ZrHf2Nb2N5 (Imm2), on the lattice of ZrTi2Nb2N5
functional: DFT-PBE
mean distance to the nearest neighbour: 2.181 Å
mean distance from the Hf site to its 6 nearest neighbours: 2.195 Å

V2AlO4 (I41/amd), -1.5% biaxial strain in the (001) plane, other dimensions held
functional: DFT-PBE
mean distance to the nearest neighbour: 1.848 Å
shortest distance from O to its first shell of neighbours: 1.770 Å
longest distance from O to its first shell of neighbours: 1.770 Å

cubic ordered Mg0.25Zn0.75O (P-43m), +3% [001] uniaxial strain, lateral dimensions fixed
functional: DFT-PBE
mean distance to the nearest neighbour: 2.013 Å
shortest distance from Zn to its first shell of neighbours: 2.026 Å
longest distance from Zn to its first shell of neighbours: 2.027 Å

rock-salt VO (Fm-3m), +3% biaxial strain in the (110) plane, other dimensions held
functional: DFT-PBEsol
mean distance to the nearest neighbour: 2.127 Å
shortest distance from V to its first shell of neighbours: 2.127 Å
longest distance from V to its first shell of neighbours: 2.158 Å

tetragonal V4Ag5 (I4/mmm), constrained to the V4Zn5 lattice
functional: DFT-PBEsol
mean distance to the nearest neighbour: 2.501 Å
mean distance from the Ag site to its first shell of neighbours: 2.765 Å

trigonal ordered Cd0.5Zn0.5Se (P3m1), constrained to the CdZnS2 lattice
functional: DFT (r2SCAN)
mean distance to the nearest neighbour: 2.409 Å
mean distance from the Se site to its 4 nearest neighbours: 2.445 Å

tetragonal AuTlTe2 (I-4m2), -2.25% biaxial strain parallel to (001), zero out-of-plane strain
functional: DFT-PBEsol
mean distance to the nearest neighbour: 2.839 Å
shortest distance from Au to its first shell of neighbours: 2.670 Å
longest distance from Au to its first shell of neighbours: 2.670 Å

rhombohedral H2GeMoO6 (R-3), constrained to the H2SnMoO6 lattice
functional: DFT-PBE
mean distance to the nearest neighbour: 1.610 Å
mean distance from the Ge site to its 6 nearest neighbours: 1.999 Å